* AlTi₇N₈ in P4/mmm, No. 123: r2SCAN meta-GGA density 5.26 g/cm³, energy above competing phases 54 meV/atom, cohesive energy 6.52 eV/atom, states at Fermi level 0.36 per eV per atom